Calculated properties

We ran HSE06 on r2SCAN+rVV10 geometries on Zn/W-codoped Hf<sub>0.5</sub>Zr<sub>0.5</sub>O<sub>2</sub> in the antipolar Pbca phase, 6.25 cation% Zn and 6.25 cation% W (stress-free, one quasi-random Hf14Zr14Zn2W2O64 cell) (remark: not checked against measurements) and found that its HOMO offset relative to the polar orthorhombic Pca2_1 phase, with levels aligned at the anions is 0.00 eV and its conduction band minimum relative to that of the polar Pca21 phase (aligned at the anions) is -0.07 eV. We ran HSE06 on O on C's site next to a vacancy of C in C (space group Fd-3m) (net spin 0 μB at charge +2 and 1 μB at charge +1) (remark: may be a broken-symmetry spin state; such values missed their lab check) and found that its structural relaxation energy of the q = +2 state from the atomic positions of the q = +1 state is 0.12 eV, its electron–phonon coupling strength (Huang–Rhys factor) in charge state +2, from the geometry of charge state +1 is 1.4, its effective vibrational quantum ħΩ at charge +2 along the generalized coordinate Q between charge states +2 and +1 is 84 meV, its structural relaxation energy of the q = +1 state from the atomic positions of the q = +2 state is 0.12 eV, its electron–phonon coupling strength (Huang–Rhys factor) in charge state +1, from the geometry of charge state +2 is 1.4 and its effective vibrational quantum ħΩ at charge +1 along the generalized coordinate Q between charge states +2 and +1 is 87 meV. We ran optB88-vdW//rev-vdW-DF2 on hfac* + HCOOH* → Hhfac* + HCOO* on Rh(100) (Hhfac: hexafluoroacetylacetone (enol), hfac: hexafluoroacetylacetonate) (remark: not checked against measurements) and found that its ΔE<sub>r</sub> (each adsorbed species calculated separately) is -0.69 eV. When gaseous InC12H27O3 in the saturated vapor over solid In2(OtBu)6 (molecular crystal, space group P-1, 1 formula unit per primitive cell, an ordered model of a disordered crystal) is calculated with rev-vdW-DF2 (remark: this method missed its lab check on differences between like compounds; melting and decomposition are ignored; this method overstates metal-organics' vapor pressures, on average over tenfold; a very soft mode may overstate the entropy and pressure; this functional's sublimation energies depend on the pseudopotentials), the molar fraction at a saturation vapour pressure of 1 Torr is 1.9e-05. We ran HSE06 ΔSCF on an O atom (bonded to 2 Si at 1.61 Å with an angle of 149°; 4.4 Å from the defect's centre; 3.8 Å into the amorphous SiO2 from the interface) at a Si dangling bond (backed by two N and one O) with added O (charge -1; 0.1 Å into the amorphous Si3N4 from the interface) in a stack of layer of SiO<sub>2</sub> on top of Si<sub>3</sub>N<sub>4</sub> (remark: atoms' shifts narrowly missed their lab check; one small model of the interface; a lower structure may be missing) and found that its O 1s core-level shift (CLS) referenced to the same atom in the defect-free cell is -0.43 eV. When the reaction Ge2H5* + H* → GeH2* + GeH4(g) (elimination from an adsorbed fragment; the group's GeH3 leaves with the other site's H, and its Ge atom bonds to that site) at the two atoms of one dimer (Si-Ge2H5 and Si-H) on otherwise hydrogen-terminated Si(001)-2×1 surface (2.36 nm² cell) is calculated with HSE06-D3(BJ)//r2SCAN+rVV10 with a CCSD(T) cluster correction (remark: not checked against measurements; a higher saddle may lie on the way; other bonds change too; the saddle covers only part of the step), the barrier of the reverse reaction (largest minimum-to-saddle energy rise) is 1.41 eV. We ran HSE06 on r2SCAN geometries on a Zn atom (bonded to 4 O; 3.90 Å from the defect) at an O vacancy (charge 0; the missing O was bonded to 2 Ga and 1 Zn; nearest metals Zn at 1.4 Å, Ga at 1.7 Å, Ga at 3.0 Å, Ga at 3.1 Å and Ga at 3.4 Å) in amorphous Ga-Zn oxide (Ga:Zn = 1:1) (remark: such values missed their lab check; a learned potential made the glass) and found that its nuclear quadrupole coupling constant C_Q of ⁶⁷Zn is 36.2 MHz. We ran RPBE on r2SCAN geometries on an extra La atom in amorphous Ta4N5 (relaxed from the largest voids, mean over sites) (remark: not checked against measurements; a learned potential made the glass; an estimate, as the glass settled further at some sites) and found that its formation energy in the La-rich limit (bulk La reference) is -0.57 eV. When the etch step (*O)2SiF2 + HCl(g) + NH3(g) → (*O)SiClF2 + *OH + NH3(g) (HCl breaking the Si-O back bond, with NH3 as the proton's relay; once the site has reacted with 1 HF) on (101)-oriented α-cristobalite SiO<sub>2</sub> with 4.9 single surface silanol groups per square nanometer (1.63 nm² cell) is calculated with HSE06-D3(BJ)//r2SCAN+rVV10 with a CCSD(T) cluster correction (remark: not checked against measurements; a proton is already shared or passed in the adsorbed state), the simultaneous adsorption energy of both reactant molecules (below zero when bound) is -1.72 eV. When an O atom (bonded to H and C, and to Hf of the surface; donating an H bond to O) of intact adsorbed hexafluoroacetylacetone (enol) on amorphous HfO<sub>2</sub> with 6.7 F atoms/nm² (coverage 0.84 per nm²) is calculated with r2SCAN+rVV10 (remark: one small patch, and a learned potential made the glass; the surface is metastable, as it has a lower form; a bond of the surface opens), the d(O–H) is 0.99 angstrom, the d(O–C) is 1.36 angstrom, the d(O–Hf_surf) is 2.67 angstrom, the H···acceptor distance of the hydrogen bond donated to O is 1.82 angstrom and the perpendicular height above the outermost heavy atom of the adsorbate-free substrate is -1.1 angstrom. We ran r²SCAN on a Ga atom (bonded to 4 O; 4.00 Å from the defect) at an O vacancy holding one H (charge +1; as H on metal; the missing O was bonded to 2 In and 2 Ga; nearest metals Ga at 1.9 Å, Ga at 2.2 Å, In at 2.4 Å, In at 2.4 Å and Zn at 3.5 Å) in amorphous 2:3:1 indium-gallium-zinc oxide (remark: not checked against measurements; a learned potential made the glass; without the cell's charged background, about 0.2 eV higher per unit of positive charge; with the core hole its sign may differ) and found that its initial-state contribution to the Ga 1s binding energy shift from the average over Ga atoms in the defect-free film is 0.37 eV and its defect-induced initial-state shift in the Ga 1s binding energy of the same atom is 0.02 eV. We ran r2SCAN ΔSCF on r2SCAN+rVV10 geometries on a Ta atom (in C8H20N2OTa; bonded to 2 N and O, and to O of the surface) of the adsorbed product of the step O-Ta(NtBu)(NEt2)2* + H2O → O-Ta(NtBu)(NEt2)(OH)* + HNEt2 (earlier: Ta(NtBu)(NEt2)3 binds at O-H and loses NEt2 as HNEt2) on amorphous Ta<sub>2</sub>O<sub>5</sub> with 4.7 OH groups/nm² (coverage 0.79 per nm²) (remark: not checked against measurements; one small patch, and a learned potential made the glass; the surface is metastable, as it has a lower form; the product may have lower forms; less sure for a transition metal in a compound) and found that its core-level Ta 4f7/2 binding-energy shift (relative to Ta bonded to 4 N in gaseous Ta(NtBu)(NEt2)3) is 0.71 eV, its initial-state part of the Ta 4f7/2 shift (relative to Ta bonded to 4 N in gaseous Ta(NtBu)(NEt2)3) is 1.22 eV and its final-state (screening) part of the Ta 4f7/2 shift (relative to Ta bonded to 4 N in gaseous Ta(NtBu)(NEt2)3) is -0.51 eV. We ran rev-vdW-DF2 on solid La(C5HMe4)3 (C5HMe4 has SMILES Cc1c(C)c(C)[cH-]c1C) (molecular crystal, space group R-3, 2 formula units per primitive cell, hypothetical packing copied from the Ce analogue) (remark: this method missed its lab check on differences between like compounds; this functional's sublimation energies depend on the pseudopotentials) and found that its magnitude of the static lattice energy (vibrations neglected) is 154.0 kJ/mol, its latent heat of sublimation at 298 K is 150.0 kJ/mol, its intermolecular cohesive energy (molecules fixed in their crystal conformation) is 157.9 kJ/mol and its energy change upon gas-phase geometry optimization of a molecule extracted from the crystal is -4.0 kJ/mol. We ran r2SCAN+rVV10 on the reaction Al-O + H2O → Al-OH + H-O of one molecule with one Al-O bond in amorphous LaAlO3 (at one 1.75 Å bond picked as typical, with the attacked Al bonded to 4 O, and the leaving O to 2 Al and 2 La at angles of 85°, 121° and 126° to the bond, in the product) (remark: a learned potential made the glass; other bonds change too) and found that its Al···O separation of the attacked centre and the leaving atom is 3.00 angstrom, its distance between the attacked Al and the O of the molecule is 1.82 angstrom, its distance between the attacking molecule's oxygen and the transferring hydrogen is 3.29 angstrom and its distance d(O–H) between the leaving and transferred atoms is 0.97 angstrom. When the protonolysis reaction NbF<sub>4</sub>I(g) + HI(g) → NbF<sub>3</sub>I<sub>2</sub>(g) + HF(g) is calculated with CCSD(T)//ωB97X-D3(BJ) (remark: the same calculation in ωB97M-V missed its lab check on activation energies; its basis overbinds saddles with such heavy atoms, so the barrier is probably too low), the activation enthalpy at 298 K relative to the separated reactants on the singlet surface is 34.8 kJ/mol. When S on the O site in alpha-quartz GeO<sub>2</sub> (net spin 1 μB at charge +1 and 0 μB at charge 0) is calculated with HSE06 (remark: the same atoms are lower as another defect), the transition level ε(+/0) measured from the VBM is 1.57 eV and the donor ionization energy (+/0) is 4.01 eV.